DFT results

When Si on Hf's site in HfO2 (Pca21) (charge +1, spin 1/2, about C1 symmetry, nucleus: Hf with 7 O at 2.04 to 2.32 Å, 3.54 Å from the atom with the most spin) is calculated with PBEsol on HSE06 geometries (remark: the electron may be partly the host's own), the atomic spin population (Voronoi partitioning) is -0.001 electrons.